{"formula": "aqueous-phase [Ga(C6H5N3)(H2O)5]3+", "case": "octahedral, singlet, ligand bound by 1 ring N, protonated at ring N; ligand, in any protonation state: benzotriazole", "xc": "ωB97M-V/SMD//B3LYP-D4 with no outer waters", "Wiberg bond order from Ga to the ligand's ring N": 0.47, "lowest Wiberg bond order from Ga to water": 0.39, "highest Wiberg bond order from Ga to water": 0.40}